Simulation summary

With RPBE, we obtain for Mo self-diffusion along the Σ7 (321)[-111] symmetric tilt grain boundary in bcc Mo (remark: the same calculation in r2SCAN missed its lab check) a formation energy of the Mo vacancy of 1.52 eV and a formation energy of the Mo self-interstitial of 1.60 eV.